DFT results

F at the coincidence interface of Ir(111) with β-Si3N4(0001) (substituting for Ir on the interface plane, one solute atom per 1.60 nm², matched at 25:3 surface cells, rotated by 30°, Si3N4 strained by 3.2% and 3.2%) was studied in DFT-r2SCAN (remark: not checked against measurements; an idealized interface, with no sites tried inside the Si3N4; the solute relaxes over 1 Å off that site), where its E_seg vs. substitutional solute in bulk Ir (E_seg < 0: segregation favored) equals -3.73 eV. Within DFT-r2SCAN, interstitial H in a-InGaZnO4 cooled at a rate of 3 K ps⁻¹ (Fermi energy at EC, chemical potential set by ½H2) (remark: a learned potential made the glass; the activation energy is too high, to judge by measurements) is found to have a standard deviation across samples of the minimum formation energy plus long-range diffusion barrier, charge +1 of 0.05 eV.